Calculated properties

PBEsol+DMFT predicts that Cu5FeV2 [#115] has a max. long-lived d moment (PM state) of 1.077 Bohr magnetons, a max. instantaneous d moment of 2.091 Bohr magnetons and a quasiparticle mass enhancement of 1.982.
PBEsol+DMFT predicts that O6V2W [#136] (-1.5% uniaxial strain along [100]) has a max. long-lived d moment (PM state) of 1.911 Bohr magnetons and a max. instantaneous d moment of 2.154 Bohr magnetons.